DFT results

monoclinic SnH$_2$Br$_2$ (C2/c) | r2SCAN+D3(BJ)-ATM | volume 23.3 Å³/atom
trigonal Ag$_2$Fe$_2$TiSe$_6$ (P$\bar{3}$1m) | MACE-MPA-0 (machine-learned potential) (remark: doubtful: it relaxed to a cell whose proportions differ from the given one's by over 8%) | lowest optical phonon at the zone centre (negative if imaginary) -43.32 cm⁻¹
orthorhombic Cs$_2$Te$_3$ (Cmc2$_1$), +2% uniaxial strain along [100] | r2SCAN | hole mass (harmonic mean over directions) 1.349 m_e | energy relative to the unstrained cell 0.822 meV/atom | uniaxial stress, positive in tension 0.294 GPa
orthorhombic PbGe$_2$Si$_5$ (Pmm2) | Hartree-Fock | calculated smallest direct gap 5.702 eV
Be8CoIrAl2 (P-4m2), -0.5% uniaxial strain along [100] | LAK | mean electron effective mass 0.39 m_e
rhombohedral Ge$_6$SnSSe$_6$ (R3m) | SevenNet-0 (machine-learned potential) | elastic constant C44 3.55 GPa | Poisson's ratio (Hill average) 0.400 | longitudinal speed of sound in a polycrystal 2.632 km/s | transverse speed of sound in a polycrystal 1.073 km/s | elastic Debye temperature 123.2 K
orthorhombic Ga$_5$N$_3$O$_3$ (Pmm2) | r2SCAN | density 5.336 g/cm³ | mean distance to the nearest neighbour 1.872 Å | lattice constant a 3.170 Å | lattice constant b 9.563 Å | lattice constant c 4.503 Å | mean distance from the Ga site to its 4 nearest neighbours 1.915 Å
InB3P3As (Cm), -0.5% biaxial strain in the (001) plane | r2SCAN | density of states within about 0.2 eV of the Fermi level 0.035 states/eV per atom | energy relative to the unstrained cell 0.593 meV/atom | mean in-plane stress, positive in tension -1.070 GPa
MgGeAs2 (I-42d), at 0.5 GPa | HSE06 | mean electron effective mass 0.11 m_e
tetragonal Ir$_4$CoAl$_5$ (P4/mmm), +2.4% biaxial strain in the (001) plane | r2SCAN (remark: doubtful: two programs disagree under PBEsol) | energy relative to the unstrained cell 19.85 meV/atom
TiMoHfO9 (P4mm), on the lattice of TiMoIrO9 | HISS | net magnetic moment 0.33 μB/atom
tetragonal Mg$_2$GeSiN$_4$ (I$\bar{4}$) | PET-OMAD-S (machine-learned potential) | elastic constant C44 142.7 GPa | Poisson's ratio (Hill average) 0.278 | longitudinal speed of sound in a polycrystal 8.494 km/s | transverse speed of sound in a polycrystal 4.711 km/s | elastic Debye temperature 698.4 K